First-principles data

crystal & space group & theory & result \\
\hline
KAgBr6 & P-1 & r²SCAN+rVV10 & hole effective mass at 3° from [110] 0.59 m₀; hole effective mass at 22° from [1$\bar{1}$0] 1.2 m₀ \\
Ni$_{4}$IrZn$_{5}$ & P4/mmm & r²SCAN & density of states at the Fermi level with spin-orbit coupling 0.41 per eV per atom; binding energy per atom relative to free atoms (SOC included) 3.44 eV per atom \\
Ag$_{6}$NbF$_{12}$ & R$\bar{3}$ & r²SCAN & K$_{0}$ 44 GPa \\
C$_{4}$H$_{6}$N$_{8}$O$_{8}$ & P2$_{1}$ & r²SCAN+rVV10 & mean Bader charge on carbon atoms 0.71 e; mean Bader charge on hydrogen atoms 0.16 e; mean Bader charge on oxygen atoms -0.48 e; mean Bader charge on nitrogen atoms 0.01 e \\